First-principles data

revPBE run on ordered Al0.25Ga0.75P0.125As0.875 in Cm finished: energy of mixing from Ga8PAs7 and Al8PAs7 in the Cm structure = 4.404 meV/atom